With PBEsol ΔSCF on r2SCAN+rVV10 geometries, we obtain for a surface Ag atom (bonded to H and 9 Ag, and to N of the adsorbate; 0.1 Å above the adsorbate-free surface's top heavy atom) beside the adsorbed product of the step N2H4 → NHNH2* + H* (N2H4 dissociates at a bond to H) on clean Ag(111) (at a coverage of 0.87/nm²) (remark: the product may have lower forms) an Ag 3d5/2 core-level binding energy relative to E_F (calibrated against one experimental peak) of 368.09 eV and an Ag 3d5/2 core-level shift with respect to the substrate line of -0.23 eV.
Calculations on an In atom (bonded to 5 O; 2.81 Å from the defect) at an O vacancy with one H 3.7 Å away (charge -1; as H on metal; the missing O was bonded to 3 In; the metals nearest to the vacant site are In at 1.9 Å, In at 2.0 Å, In at 2.4 Å, In at 2.7 Å and Zn at 4.0 Å) in amorphous oxide of In and Zn in the atomic ratio 5:1 with DFT-r2SCAN (remark: such values missed their lab check, which had only other elements; a learned potential made the glass; the structure isn't a minimum in HSE06; it may ionize in a larger cell; metals trap two of the electrons, and in HSE06 such forms are almost never as stable as charge +1) yield an indium-115 quadrupolar coupling C_Q of 240 MHz and an EFG tensor asymmetry of 0.55.
Calculations on O_i in a-In-Ga-Zn-O (In:Ga:Zn = 4:2:3) (at a site where it rests at charge 0 as a peroxide ion, with O bonded to In at 2.14 Å, In at 2.25 Å, In at 2.34 Å, and O bonded to In at 2.15 Å) with DFT-HSE06 (remark: a learned potential made the glass; not checked against measurements, and a related check on crystals missed; a single hole may be bound too weakly; one site in one model; includes a lasting rearrangement of the glass) yield a (−/2−) double acceptor level below the conduction band of 1.03 eV and a (−/2−) double acceptor level above the valence band of 1.17 eV.
With harmonic transition-state theory on r2SCAN+rVV10//rev-vdW-DF2, we obtain for the reaction Al(Me-amd)I2* → AlI2* + Me-amd* on Al/Cu-terminated θ-CuAl2(101) (Me-amd: N,N'-dimethylacetamidinate) (remark: the same calculation in rev-vdW-DF2 missed its lab check on barriers) a log10 of the forward rate constant in s⁻¹ at 200 °C of 8.2, a log10 of the forward rate constant in s⁻¹ at 300 °C of 9.1, a log10 of the forward rate constant in s⁻¹ at 400 °C of 9.8 and a log10 of the reactive sticking probability at 300 °C of 0.0.
Calculations on the reaction Ti(CH3)(NH2)Cp2* + H* → Ti(NH2)Cp2* + CH4* on N/Ti-terminated TiN(100) with harmonic transition-state theory on rev-vdW-DF2 (remark: this method missed its lab check on barriers) yield a 200 °C forward rate constant per site at unit coverages, log10(k/s⁻¹) of 3.5, a 300 °C forward rate constant per site at unit coverages, log10(k/s⁻¹) of 5.2, a 400 °C forward rate constant per site at unit coverages, log10(k/s⁻¹) of 6.3 and a log10 of the reverse rate constant in s⁻¹ at 300 °C, per site at unit coverages of -10.1.
With DD-PBE0 on HSE06 geometries, we obtain for the Zr_Hf–V_O complex in ferroelectric orthorhombic HfO2 (charge -1, spin 1/2, on the O site with 4 Hf at a mean 2.18 Å, about C1 symmetry, nucleus: Hf with 6 O at 2.04 to 2.22 Å, 3.36 Å from the atom with the most spin) (remark: hardly checked against measurements for such a metal; the electron may be partly the host's own; the orbital term is left out, and may be large; the isotropic part lacks core polarization) a ¹⁷⁷Hf Fermi contact hyperfine interaction of 60.1 MHz and a ¹⁷⁷Hf dipolar HFC A_dip (A∥ = A_iso + 2A_dip) of 5.35 MHz.
Calculations on Mn diffusion along the Σ7 (21-30)[0001] symmetric tilt grain boundary in hcp Ru with DFT-r2SCAN (remark: this method missed its lab check; may depend on the cell's width) yield an energy barrier for Mn interstitial or interstitialcy migration along [4-510] of 3.38 eV.
Calculations on an In atom (neighbours O at 2.07, 2.12, 2.15, 2.24 and 2.36 Å; nearest metal Ga at 2.97 Å; 2.45 Å from the defect) at an O vacancy holding one H (charge 0; as H on metal; the missing O was bonded to 2 In and 2 Ga; nearest metals In at 1.8 Å, Ga at 2.1 Å, In at 2.5 Å, Ga at 2.9 Å and In at 3.0 Å) in amorphous In-Ga oxide (In:Ga = 2:1) with LAK on r2SCAN geometries (remark: a learned potential made the glass; it may ionize in a larger cell; this form is never the stable one in HSE06) yield a s-orbital spin population in the atom's PAW sphere of 0.036 electrons, a spin-up minus spin-down p occupancy of the atom's PAW sphere of 0.049 electrons and a d-orbital spin population in the atom's PAW sphere of 0.013 electrons.
Calculations on Re_Ta in orthorhombic Ta3N5 (space group Cmcm, no. 63) (site 8f (6 × N, mean bond length 2.09 Å)) with G₀W₀@r2SCAN + r2SCAN relaxation energies (remark: spin-orbit coupling matters here, and is left out; less sure for a partly filled d or f shell; not converged with the cell's size; not checked against measurements) yield a (2+/+) double donor level above the valence band of 1.25 eV.
With binary-encounter-Bethe (BEB) theory on G0W0 levels//ωB97X-D3(BJ), we obtain for gaseous Cu(dmap)2 (name: bis(1-dimethylamino-2-propoxo)copper) (remark: not checked against measurements) a total ionisation cross section σ_ion for 50 eV electrons of 37.1 Å², a total ionisation cross section σ_ion for 70 eV electrons of 40.2 Å², a total ionisation cross section σ_ion for 100 eV electrons of 40.2 Å², a total ionisation cross section σ_ion for 200 eV electrons of 33.4 Å², a total ionisation cross section σ_ion for 500 eV electrons of 20.6 Å² and a total ionisation cross section σ_ion for 1000 eV electrons of 12.7 Å².
With rev-vdW-DF2, we obtain for MoBr4/Si-terminated Mo3Si(110) with an Mo precoverage of 17.7 nm⁻² (slab area 1.35 × 10⁻¹⁴ cm² per cell) (remark: an adsorbed state may be short-lived; it may split as it lands) a net adsorbate charge (Bader partitioning of the electron density) of -1.46 e, a ΔΦ (after minus before adsorption) of -0.02 eV and a highest-frequency harmonic mode of the adsorbate of 227 cm^-1.
With DFT-r2SCAN, we obtain for a Ga atom (bonded to 4 O; 3.68 Å from the defect) at an O vacancy (charge 0; the missing O was bonded to 1 In, 1 Ga and 2 Zn; nearest metals In at 1.7 Å, Zn at 1.9 Å, Zn at 2.2 Å, Ga at 2.6 Å and In at 3.6 Å) in amorphous 3:2:1 indium-gallium-zinc oxide (remark: such values missed their lab check; a learned potential made the glass; includes a lasting rearrangement of the glass) a ⁷¹Ga quadrupolar coupling constant C_Q of 5.2 MHz and an EFG tensor asymmetry of 0.34.
Calculations on Si3Ge (P-4m2) doped with nitrogen to 2.5×10²⁰ cm⁻³ (0.694% of the silicon sites) (ordered alloy, neutral dopants repeated periodically, site with 4 Si neighbors, r2SCAN lattice constants of the undoped host, site symmetry m (C_s), SOC neglected) with LAK on r2SCAN geometries (remark: not checked against measurements) yield a total magnetic moment per dopant of 1 Bohr magnetons, a magnetic moment of the nitrogen atom of 0.06 Bohr magnetons and a mag. moment on the atoms bonded to N of 0.26 Bohr magnetons.
With PBEsol ΔSCF on HSE06 geometries, we obtain for an O atom (bonded to 3 Al at 1.75 to 1.92 Å; 2.6 Å from the defect's centre; 2.8 Å into the amorphous Al2O3 from the interface at the Ga face (0001) of GaN) at an O vacancy with added 2 F (charge 0; 0.7 Å into the amorphous Al2O3 from the interface at the Ga face (0001) of GaN) in a stack of Al2O3/GaN(0001) interface (remark: atoms' shifts narrowly missed their lab check; one small model of the interface; the glass has partly ordered) an E_B(O 1s, with defect) − E_B(O 1s, same atom without defect) of -0.41 eV, an initial-state component of the O 1s CLS vs. the same atom in the defect-free cell of -0.40 eV and a final-state component of the O 1s CLS vs. the same atom in the defect-free cell of -0.01 eV.
Calculations on a V_S–F complex near the a-Al2O3/1L-MoS2 interface (defect depth 1.5 Å from interface 1, host monolayer MoS2) with HSE06+D3(BJ) (remark: one site in one model) yield a total spin magnetic moment (q = +1) of 0.00 Bohr magnetons, a shortest bond distance from the F atom, to a neighbouring Mo, charge state +1 of 2.191 Å and an IAO partial charge on F (charge state +1) of -0.49 e.
Calculations on the reaction Al(N(CH3)2)2(acac)* → Al(N(CH3)2)2* + acac* on Al/Ru-terminated RuAl(110) (acac: acetylacetonate) with rev-vdW-DF2 (remark: this method puts whole depositions too far uphill) yield a reaction energy with each species adsorbed separately of 0.56 eV.
With DFT-r2SCAN, we obtain for an In atom (bonded to 6 O; 3.95 Å from the defect) at an O vacancy with one H 2.6 Å away (charge -1; as H on metal; the missing O was bonded to 4 In; the metals nearest to the vacant site are In at 1.8 Å, In at 2.1 Å, In at 2.3 Å, In at 3.0 Å and In at 3.9 Å) in amorphous In2O3 (remark: not checked against measurements; a learned potential made the glass; it may ionize in a larger cell; metals trap two of the electrons, and in HSE06 such forms are almost never as stable as charge +1; without the cell's charged background, about 0.2 eV higher per unit of positive charge; with the core hole its sign may differ) an initial-state chemical shift of the In 1s binding energy from its mean in the defect-free film of -0.49 eV and an In 1s binding energy shift in the initial-state approximation, relative to the same atom without the defect of 0.08 eV.
Calculations on the gas-phase dissociation GaMe(NiPr2)⁺ → GaMe + NiPr2⁺ (rearranged) with ωB97M-V//ωB97X-D3(BJ) (remark: not checked against measurements) yield a D(0 K) of 0.58 eV.
Calculations on the etch step CF3I(g) → CF3 (on 1 O and 2 Sr) + I (on 2 Sr), with the surface's Ti-O, Sr-O and Sr-O parted (CF3I breaking its C-I bond) on bare tetragonal SrTiO3(001), SrO-ended (1.21 nm² cell) with r2SCAN+rVV10 yield a QTAIM charge of the reacting Sr atom in the transition state of 1.61 e, a QTAIM charge of the reacting O atom in the transition state of -1.20 e, a QTAIM charge of the reacting C atom in the transition state of 1.82 e and a QTAIM charge of the reacting I atom in the transition state of -0.25 e.
With PBEsol on HSE06 geometries, we obtain for the Ca_Ga–Fe_Ga complex in GaN (charge 0, spin 2, about Cs symmetry, nucleus: Ca with 4 N at 2.21 to 2.28 Å, part of the defect, 3.15 Å from the atom with the most spin) a calcium-43 NQCC of -1.55 MHz and an atomic spin population (Voronoi partitioning) of 0.006 electrons.
Calculations on the Ag_Zn–Li_Zn complex in ZnO (lowest-energy configuration for each charge state) with DD-r2SCAN (remark: not checked against measurements) yield a relaxation volume in charge state 0 of 3.9 Å3, a dE_f/dε for biaxial strain in the (001) plane, tension positive, q = 0 of -82 meV/%, a lowest slope of formation energy vs. tensile strain among defect orientations, uniaxial stress along [100], charge 0 of -52 meV/% and a maximum ∂E_form/∂ε over orientations, uniaxial tension along [100] with lateral relaxation, charge state 0 of -8 meV/%.
Calculations on SiH2Cl2* → SiH2Cl* + Cl* on the Si-terminated TaSi2(10-12) surface with 3.9 N(CH3)2/nm² preadsorbed (slab area 1.53 × 10⁻¹⁴ cm² per cell) with optB88-vdW//rev-vdW-DF2 (remark: the same calculation in rev-vdW-DF2 missed its lab check on clean surfaces' barriers; the layer rearranges into a higher form than its reference, and a lower one may exist; further bonds break past the saddle) yield an E_a of the reverse step, with the products adsorbed apart as the reference of 1.18 eV and an E_a,app (from the gas-phase reactant) of 0.48 eV.
With a mean-field microkinetic model on rev-vdW-DF2 (worse than guessing on published processes), we obtain for thermal ALD of Ni onto the Ni(111) surface, NiCp(NO) pulse then CH3CH2OH pulse (doses: 10 Pa for 2 s then 100 Pa for 10 s, with 5 s purges) (remark: this model missed its lab check; may miss an oxide, with no Hubbard U; the model has no sink for the precursor's carbon, so any that stays limits growth; no growth of Ni, with solid C favoured; that may be false, as this functional puts deposition too far uphill) a net GPC (Ni, 100 °C) of 0.00 atoms/nm², a net GPC (Ni, 200 °C) of 0.00 atoms/nm², a net GPC (Ni, 300 °C) of 0.00 atoms/nm² and a net GPC (Ni, 400 °C) of 0.00 atoms/nm².
With DFT-r2SCAN, we obtain for an In atom (bonded to 6 O at 2.02 to 2.51 Å) in amorphous oxide of In and Ga in the atomic ratio 1:2 (defect-free, melt-quenched sample 5) (remark: such values missed their lab check, which had only other elements; a learned potential made the glass) an indium-115 quadrupolar coupling C_Q of -281 MHz and an EFG tensor asymmetry of 0.83.
Calculations on Ta_Ga in GaAs (charge +1, spin 1/2, about D2d symmetry, nucleus: Ga with 4 As at 2.44 to 2.48 Å, 4.05 Å from the atom with the most spin, mean of 8 alike) with DFT-HSE06 (remark: the isotropic part lacks core polarization) yield a smallest-magnitude principal value of the ⁶⁹Ga hyperfine tensor of 96.2 MHz, a ⁶⁹Ga A-tensor eigenvalue of intermediate magnitude of 96.2 MHz and a gallium-69 hyperfine parameter along the principal axis of strongest coupling of 108 MHz.
With HSE06 on r2SCAN geometries, we obtain for an O atom (bonded to 2 Ga and 1 Zn at 1.83 to 1.95 Å) (the higher in coupling of 2 such) in amorphous Ga-Zn oxide (Ga:Zn = 1:1) (defect-free, quenched sample 3) (remark: such values missed their lab check; a learned potential made the glass) a C_Q (e²qQ/h) of ¹⁷O of 5.31 MHz.
With DFT-HSE06, we obtain for the F_O–Si_La complex in hexagonal La2O3 (charge +1, spin 1/2, on the O site with 6 La at a mean 2.73 Å, about C1 symmetry, nucleus: La with 6 O at 2.33 to 2.83 Å and 1 F at 2.73 Å, with the most spin) (remark: hardly checked against measurements for such a metal; this charge is never the stable one; the cell is far too small for this state; the orbital term is left out, and may be large; the isotropic part lacks core polarization) an isotropic hyperfine constant a_iso of ¹³⁹La of 65.9 MHz and an anisotropic ¹³⁹La hyperfine coupling constant b (A∥ = a + 2b) of 11.8 MHz.
Calculations on the transition state of the gas-phase protolysis VCl4 + H2O2 → V(OOH)Cl3 + HCl (doublet path) with ωB97X-D3(BJ) yield a V-Cl distance (breaking bond) of 2.54 Å, a V-Cl Mayer bond order (breaking bond) of 0.58, a H-O distance (breaking bond) of 1.26 Å, a H-O Mayer bond order (breaking bond) of 0.38, a V-O distance (forming bond) of 1.99 Å and a Mayer's bond order for the nascent vanadium-oxygen bond of 0.95.
Calculations on Al_Y in cubic Y2O3 (at the Y site with 6 O neighbors (average distance 2.28 Å), spin moment 2 μB in the +2 charge state and 1 μB in the +1 charge state) with DFT-HSE06 yield a (2+/+) double donor level above the valence band of 0.63 eV and a (2+/+) double donor level below the conduction band of 5.03 eV.
Calculations on a Zn atom (neighbours O at 1.95, 1.95 and 2.03 Å; H at 1.66 Å; nearest metal Ga at 2.90 Å; 1.66 Å from the defect) at an O vacancy holding two H (charge 0; as two H on metals; the missing O was bonded to 1 In and 2 Zn; nearest metals Zn at 2.0 Å, In at 2.0 Å, Zn at 2.3 Å, In at 3.2 Å and Ga at 3.5 Å) in amorphous 3:1:2 indium-gallium-zinc oxide with LAK on r2SCAN geometries (remark: such values missed their lab check; a learned potential made the glass) yield a ⁶⁷Zn quadrupole coupling C_Q (eQV_zz/h) of 10.9 MHz and an EFG tensor asymmetry of 0.67.
With HSE06 on r2SCAN geometries, we obtain for an extra Sb atom in amorphous La2O3 (charge +2, Fermi level at mid-gap, mean over cells' lowest sites) (remark: not checked against measurements; a learned potential made the glass; the glass settled further in some cells; this method may prefer other sites) a solution energy with a gas-phase Sb atom as reference of -2.50 eV.
Calculations on an N atom (bonded to 2 C and Sn; one of 2 alike) of intact adsorbed Sn(NMe2)4 on bare Ge(100), with buckled dimers (p(2×2)) (coverage 0.78 per nm²) with r2SCAN on r2SCAN+rVV10 geometries (remark: at best metastable, as a reacted form is lower) yield a ground-state partial charge on N from Bader analysis of -1.27 e and a highest minus lowest initial-state N 1s core-level shift (CLS) among like atoms of 0.11 eV.